DFT results

| formula | symmetry | system | functional | remark | activation energy of diffusion with equilibrium vacancies, V-rich [eV] | activation energy of diffusion with equilibrium vacancies, N-rich [eV] |
|---|---|---|---|---|---|---|
| VN | P-6m2 | vacancy-mediated Ti diffusion, at a V lattice site with a paired V vacancy, rich limits bounded by the pure elements or by spontaneously forming vacancies, no competing compounds included | PBEsol on r2SCAN geometries | the same calculation in r2SCAN missed its lab check; diffusion in real samples may be far faster | 7.16 | 4.40 |